## Si dangling bond (backed by one Ge, one O and one Si) with P in place of the Si near the interface of SiO2 on Si0.5Ge0.5(001) strained to Si, 0.7 Å from interface 2 on the Si0.5Ge0.5 side
DFT-r2SCAN results
remark: one site in one model; shallow levels aren't counted
thermodynamically stable charge state for all Fermi levels in the Si0.5Ge0.5 gap: 0.00 e